Simulation summary

Crystal & Symmetry & Method & Remark & Result \\
\hline
trigonal Cd$_6$MgHg$_5$S$_6$Te$_6$ & P31m & PET-OMat-S+D3(BJ) (machine-learned potential) & - & G$_{VRH}$ 12.51 GPa; aggregate Young's modulus Y (VRH) 34.39 GPa; ω$_{max}$(Γ) of the simulation cell 289.7 cm⁻¹; ΔH$_{mix}$ relative to CdHgSTe (P3m1) and CdMgSTe (P3m1) 15.39 meV/atom; isotropic Poisson ratio (VRH) 0.374; speed of sound (longitudinal, polycrystalline) 3.177 km s⁻¹ \\
In2AlGaO6 & Pm & DFT-r2SCAN & - & G$_{VRH}$ 87.82 GPa; aggregate Young's modulus Y (VRH) 230.1 GPa; ω$_{max}$(Γ) of the simulation cell 667.4 cm⁻¹; ΔH$_{mix}$ relative to InAlO$_3$ (R3m) and InGaO$_3$ (R3m) 0.102 meV/atom; isotropic Poisson ratio (VRH) 0.310; speed of sound (longitudinal, polycrystalline) 7.133 km s⁻¹ \\
MgZn3Si4N8 & P1 & PET-OMat-S (machine-learned potential) & - & G$_{VRH}$ 114.7 GPa; aggregate Young's modulus Y (VRH) 284.1 GPa; ω$_{max}$(Γ) of the simulation cell 918.5 cm⁻¹; ΔH$_{mix}$ relative to MgSiN$_2$ (Pna21) and ZnSiN$_2$ (Pna21) -2.042 meV/atom; isotropic Poisson ratio (VRH) 0.238; speed of sound (longitudinal, polycrystalline) 8.772 km s⁻¹ \\
hexagonal InGaS$_2$ & P6$_3$mc & PET-MAD-S 1.6+D3(BJ) (machine-learned potential) & - & G$_{VRH}$ 19.66 GPa; aggregate Young's modulus Y (VRH) 49.64 GPa; elastic stiffness constant C$_{11}$ 93.58 GPa; elastic stiffness constant C$_{12}$ 30.98 GPa; elastic stiffness constant C$_{13}$ 12.92 GPa; elastic stiffness constant C$_{33}$ 42.51 GPa \\
tetragonal YScN$_2$ & P4/mmm & DFT-PBEsol & doubtful & G$_{VRH}$ 140.1 GPa; aggregate Young's modulus Y (VRH) 336.0 GPa; elastic stiffness constant C$_{11}$ 370.2 GPa; elastic stiffness constant C$_{12}$ 93.99 GPa; elastic stiffness constant C$_{13}$ 91.28 GPa; elastic stiffness constant C$_{33}$ 381.8 GPa \\
cubic In$_4$AsN$_3$ & P$\bar{4}$3m & r2SCAN+rVV10 & - & G$_{VRH}$ 39.41 GPa; aggregate Young's modulus Y (VRH) 105.6 GPa; elastic stiffness constant C$_{11}$ 142.8 GPa; elastic stiffness constant C$_{12}$ 93.10 GPa; elastic stiffness constant C$_{44}$ 53.70 GPa; isotropic Poisson ratio (VRH) 0.340 \\
orthorhombic AlIn$_3$AsSb$_3$ & Amm2 & DFT-PBEsol & doubtful & G$_{VRH}$ 22.63 GPa; aggregate Young's modulus Y (VRH) 58.55 GPa; isotropic Poisson ratio (VRH) 0.293; theoretical Vickers hardness (H$_v$, empirical model) 3.418 GPa; speed of sound (longitudinal, polycrystalline) 3.803 km s⁻¹; S-wave velocity of the polycrystalline material 2.057 km s⁻¹ \\
triclinic KNa$_3$Ba$_2$Sn$_2$O$_8$ & P1 & MACE-MPA-0 (machine-learned potential) & - & G$_{VRH}$ 30.04 GPa; aggregate Young's modulus Y (VRH) 75.14 GPa; ω$_{max}$(Γ) of the simulation cell 499.9 cm⁻¹; ΔH$_{mix}$ relative to K$_2$BaSnO$_4$ (C2/m) and Na$_2$BaSnO$_4$ (C2/m) 12.18 meV/atom \\
trigonal SnGe$_2$SeTe$_2$ & P3m1 & PET-OMAD-S (machine-learned potential) & - & G$_{VRH}$ 25.48 GPa; aggregate Young's modulus Y (VRH) 62.93 GPa; elastic stiffness constant C$_{11}$ 81.25 GPa; elastic stiffness constant C$_{12}$ 20.34 GPa; elastic stiffness constant C$_{13}$ 27.03 GPa; elastic stiffness constant C$_{33}$ 50.59 GPa \\
tetragonal Ag$_2$PdH$_4$ & I4/mmm & SevenNet-0 (machine-learned potential) & doubtful: it relaxed to a cell whose proportions differ from the given one's by over 8% & G$_{VRH}$ 16.29 GPa; aggregate Young's modulus Y (VRH) 45.63 GPa; elastic stiffness constant C$_{11}$ 114.6 GPa; elastic stiffness constant C$_{12}$ 55.71 GPa; elastic stiffness constant C$_{13}$ 60.36 GPa; elastic stiffness constant C$_{33}$ 105.6 GPa \\
Si5Ge3 & P-43m & DFT-PBE & - & G$_{VRH}$ 57.93 GPa; aggregate Young's modulus Y (VRH) 139.2 GPa; isotropic Poisson ratio (VRH) 0.202; theoretical Vickers hardness (H$_v$, empirical model) 8.747 GPa; speed of sound (longitudinal, polycrystalline) 6.698 km s⁻¹; S-wave velocity of the polycrystalline material 4.094 km s⁻¹ \\
orthorhombic In$_2$AlGaP$_2$As$_2$ & Fmm2 & DFT-PBEsol & - & G$_{VRH}$ 35.69 GPa; aggregate Young's modulus Y (VRH) 91.30 GPa; ΔH$_{mix}$ relative to InGaPAs (Pmm2) and InAlPAs (Pmm2) 1.053 meV/atom; isotropic Poisson ratio (VRH) 0.279; theoretical Vickers hardness (H$_v$, empirical model) 5.389 GPa; speed of sound (longitudinal, polycrystalline) 4.999 km s⁻¹ \\
rhombohedral GaScIn$_2$O$_6$ & R3 & MACE-MPA-0 (machine-learned potential) & - & G$_{VRH}$ 67.24 GPa; aggregate Young's modulus Y (VRH) 176.8 GPa; elastic stiffness constant C$_{11}$ 272.6 GPa; elastic stiffness constant C$_{12}$ 133.3 GPa; elastic stiffness constant C$_{13}$ 101.9 GPa; elastic stiffness constant C$_{33}$ 226.0 GPa \\
orthorhombic Hf$_2$SnGeO$_8$ & Immm & MACE-MPA-0 (machine-learned potential) & - & G$_{VRH}$ 93.56 GPa; aggregate Young's modulus Y (VRH) 240.1 GPa; ω$_{max}$(Γ) of the simulation cell 751.1 cm⁻¹; ΔH$_{mix}$ relative to HfGeO$_4$ (Cmmm) and HfSnO$_4$ (Cmmm) 7.022 meV/atom; isotropic Poisson ratio (VRH) 0.283; speed of sound (longitudinal, polycrystalline) 6.283 km s⁻¹ \\
trigonal Al$_5$GaP$_3$As$_3$ & P31m & SevenNet-0 (machine-learned potential) & - & G$_{VRH}$ 33.64 GPa; aggregate Young's modulus Y (VRH) 88.19 GPa; ω$_{max}$(Γ) of the simulation cell 378.4 cm⁻¹; ΔH$_{mix}$ relative to Ga$_2$PAs (P3m1) and Al$_2$PAs (P3m1) -0.925 meV/atom; isotropic Poisson ratio (VRH) 0.310; theoretical Vickers hardness (H$_v$, empirical model) 5.080 GPa \\
MoW2Al & Imm2 & PET-MAD-S 1.6 (machine-learned potential) & - & G$_{VRH}$ 106.5 GPa; aggregate Young's modulus Y (VRH) 273.3 GPa; ω$_{max}$(Γ) of the simulation cell 346.0 cm⁻¹; ΔH$_{mix}$ relative to Mo$_3$Al (Immm) and W$_3$Al (Immm) 11.36 meV/atom; isotropic Poisson ratio (VRH) 0.283; speed of sound (longitudinal, polycrystalline) 5.187 km s⁻¹ \\